DFT results

Crystal & Space group & Case & Method & Wavenumber of the lowest-lying optical phonon at the Brillouin zone centre (negative if imaginary) [cm-1] \\
\hline
TaPtSi & F-43m & - & DFT (PBEsol) & 170.1 \\
ordered Ta$_{0.5}$Nb$_{0.5}$N & #164 & - & MACE-MPA-0 (machine-learned potential) & 61.36 \\
C2H2N2S2 & Pbca & at 4.5 GPa & HSE06+D3(BJ) & 44.83 \\
Co1 Cs2 H4 & #139 & - & SevenNet-0 (machine-learned potential) & -443.4 \\
Ca2Mg2SiGe & Pmc21 & - & MACE-MPA-0 (machine-learned potential) & 98.32 \\
Cu8 Ga4 Mn2 Sc1 Ti1 & #139 & - & PET-OMat-S (machine-learned potential) & 40.75 \\
Hg1 Pb3 Te4 & #166 & - & PET-MAD-S 1.6 (machine-learned potential) & 28.59 \\
TiRhCuSn & F-43m & - & PET-MAD-S 1.6 (machine-learned potential) & 116.5 \\
Sr1 Te3 & #113 & - & DFT (PBEsol) & 24.36 \\
Be3 Hg5 S7 Se1 & #156 & - & PET-OMat-S (machine-learned potential) & 12.97 \\
rutile-type nickel fluoride & - & - & DFT (r2SCAN) & 53.62 \\
Cd1 S1 Sn1 Te1 & #8 & - & PET-OMat-S (machine-learned potential) & 26.59 \\
Ta5Sb & Cmmm & - & DFT (PBEsol) & 54.38 \\
Ni2 Sn1 Zr1 & #194 & - & SevenNet-l3i5 (machine-learned potential) & 72.11 \\
Cu4 Mn1 Te4 & #121 & - & SevenNet-0 (machine-learned potential) & 41.44 \\
ordered Ge$_{0.75}$Si$_{0.25}$ & #11 & -2% biaxial strain parallel to (001) & Tersoff (force field) & 107.6 \\
Au7 Pt1 Sc1 & #44 & - & DFT (PBEsol) & 66.11 \\
Be3 Cd5 S7 Te1 & #8 & - & MACE-MPA-0 (machine-learned potential) & 41.82 \\
InSeF & C2/m & - & rev-vdW-DF2 & 62.56 \\
Ag1 H4 N1 O4 W1 & #82 & - & PET-OMAD-S+D3(BJ) (machine-learned potential) & -163.8 \\
C12H12S4 & P21/c & at 4 GPa & SevenNet-0+D3(BJ) (machine-learned potential) & 22.92 \\
In1 P2 Zn2 & #139 & - & DFT (PBEsol) & -28.09 \\
Br2 Ca3 Cl1 P1 & #123 & - & DFT (PBEsol) & 32.10 \\
naphthalene (C$_{10}$H$_{8}$) & - & - & r2SCAN+D3(BJ) & 61.67 \\